Calculated properties

We ran r²SCAN+D3(BJ)-ATM on BiTaBr8 (#10) and found that its computed bandgap is 0.75 eV.
We ran PET-OMat-S (machine-learned potential) on SMoO6 (#127) and found that its lowest optical-branch frequency at the BZ center (negative for an imaginary mode) is -543.8 cm-1.
When MoWN2 (#156) is calculated with r2SCAN, the volume per atom is 10.0 Å3/atom.
When GeTiO3 (#38) is calculated with PBEsol, the electron band mass is 1.10 m_e.
We ran LAK on PtPdSi2 (#26) (uniaxial strain ε = +0.75% along [010]) and found that its density of states N(E) averaged over approximately EF ± 0.2 eV is 0.236 states/eV per atom.
When TaSbO5 (#107) is calculated with r2SCAN (remark: doubtful: it includes the strain energy of another functional's geometry), the formation energy per atom is -2.08 eV per atom.
When VSnS4 (#10) is calculated with PBE+D3(BJ) (remark: not the ground state), the volume per atom is 19.5 Å3/atom.
We ran PBE+D3(BJ) on NiClI (#160) (2 GPa) and found that its computed bandgap is 0.00 eV.